Computed values

We ran r²SCAN on PaO<sub>2</sub>(IO<sub>3</sub>) (#33) and found that its ε(0) is 12.8.
We ran vdW-DF-cx on TaNbS<sub>2</sub>Cl<sub>2</sub> (#6) and found that its density ρ is 5.96 g/cm^3 and its E<sub>hull</sub> (compound itself excluded from the hull) is 27 meV atom⁻¹.
We ran r²SCAN+rVV10 on 6R-lead iodide and found that its m*<sub>DOS</sub>,e is 0.536 m_e, its smallest principal value of the conduction-band effective mass tensor is 0.281 m_e, its m*<sub>e</sub> along the heaviest axis is 2.456 m_e, its vertical energy gap from the conduction band edge to the next band up is 0.95 eV, its valence-band DOS effective mass is 1.13 m_e and its minimum eigenvalue of the hole effective-mass tensor is 0.752 m_e.
We ran at 0 K, r²SCAN on SiO2 (I-42d) and found that its largest component of the clamped Pockels tensor is 0.58 pm/V, its clamped Pockels figure of merit n³r maximised over direction is 1.8 pm/V and its largest clamped electro-optic figure of merit n³r/ε with ε along the field is 0.49 pm/V.